First-principles data

AgTeI (C2/m, No. 12), (010) surface plane, d_slab = 10.5 Å by TM (remark: doubtful: it includes the strain energy of another functional's geometry) -> surface energy 0.4 J/m²
In7P4Sb3 (P1, No. 1), In_{P}[0] (site 3 of 4), 28-atom supercell, elemental reference states by PBEsol -> formation energy 1.8 eV
Mg2BrI3 (Pm, No. 6) by r²SCAN+rVV10 (remark: doubtful) -> mean electron effective mass 0.55 electron masses
Hg5CdTe6 (P3m1, No. 156), Va_{Hg}[0] (site 4 of 5), 36-atom host supercell by PBEsol+D3 -> calculated gap between filled and empty levels 0.000 eV